Calculated properties

monoclinic HfO2 in P21/c, calcium-niobium pair (CaHf–NbHf), charge 0, spin 1/2, about C1 symmetry, nucleus: O with 3 Hf at 2.04 to 2.16 Å, 2.61 Å from the atom with the most spin
functional: r²SCAN on HSE06 geometries
remark: this charge is never the stable one; in a test radical the isotropic part was over 25% off the all-electron value
¹⁷O Fermi contact term: -21.2 MHz
A_dip(¹⁷O) (A∥ = A_iso + 2A_dip): -19.7 MHz

rutile SnO2 in P42/mnm, Ga on Sn's site, charge +1
functional: r2SCAN meta-GGA
on-site spring constant k_min of gallium in the most compliant direction: 10.6 eV/Å²
Ga self-force constant in the principal direction of intermediate stiffness: 21.6 eV/Å²
maximum principal value of the onsite force-constant tensor Φii of the gallium atom: 22.6 eV/Å²

In-Zn-O in the amorphous phase (In:Zn at. ratio 5:1), 13 O atoms (those within 4 Å of the defect) at an O vacancy (charge +2; the missing O was bonded to 2 In and 1 Zn; nearest metals Zn at 2.3 Å, In at 2.3 Å, In at 2.5 Å, Zn at 3.0 Å and Zn at 3.1 Å)
functional: r2SCAN meta-GGA
remark: not checked against measurements; a learned potential made the glass; without the cell's charged background, about 0.2 eV higher per unit of positive charge
mean O 1s ΔBE (initial state, same atoms, defective minus defect-free): 0.26 eV

gaseous SiI, name: iodosilylidyne radical
functional: G0W0@ωB97X-D3(BJ)//ωB97X-D3(BJ)
remark: not checked against measurements
binding energy of occupied level 7 counted down from the HOMO, degenerate levels counted once: 21.6 eV

MgO, boron-fluorine pair (BMg–FO), charge -1, spin 1/2, about Cs symmetry, nucleus: F with 4 Mg at 1.88 to 2.18 Å, part of the defect, 2.55 Å from the atom with the most spin
functional: r²SCAN on HSE06 geometries
remark: in a test radical the isotropic part was over 25% off the all-electron value
isotropic ¹⁹F hyperfine coupling constant: 50.4 MHz
anisotropic ¹⁹F hyperfine constant b (A∥ = a + 2b): 17.3 MHz

InAl3As4 in P-43m, substitutional rhodium impurity at the aluminum site (RhAl), ordered alloy
functional: DD-RSH-CAM
highest thermodynamically stable charge state: 1 e
lower end of the stable charge-state range: -2 e

a single Ge adatom on bare GaAs(110)
functional: r²SCAN+rVV10
nearest-neighbour distance to Ga at the saddle point for the most facile hop: 2.60 Å
vertical distance above the clean surface's outermost atom at the saddle of the minimum-barrier hop: 1.34 Å
Bader charge at the saddle point of the lowest-barrier hop: 0.21 e
size of the adatom's Hirshfeld spin moment at the activated state of the easiest hop: 0.05 Bohr magnetons

amorphous multicomponent oxide with In, Ga and Zn cations in a mole ratio of 4:1:1, In atom (bonded to 5 O; 2.48 Å from the defect) at interstitial H (charge -1; as a hydroxyl; nearest metals In at 2.5 Å, In at 2.5 Å, Zn at 2.5 Å, In at 2.8 Å and In at 3.0 Å)
functional: r2SCAN meta-GGA
remark: such values missed their lab check, which had only other elements; a learned potential made the glass; metals trap two of the electrons, and in HSE06 such forms are almost never as stable as charge +1; includes a lasting rearrangement of the glass; the sign means little, as η is near 1
¹¹⁵In NQCC (C_Q): 209 MHz
quadrupole asymmetry parameter η: 0.96